Computed values

Compound; Space group; Case; Functional; Remark; Shortest Al nearest-neighbour distance [Å]; Largest Al–ligand distance in the first coordination shell [Å]
orthorhombic Sc₂InAl₃N₆; Amm2; -1% (001) biaxial strain; DFT (PBE); doubtful; 2.009; 2.311
Ga3AlN4; Pm; -; DFT (PBEsol); -; 1.895; 1.904
monoclinic Sc₄InAl₃N₈; C2/m; -; DFT (PBE); -; 2.060; 2.310
monoclinic ScInAl₂N₄; P2/m; -; DFT (PBE); -; 2.082; 2.129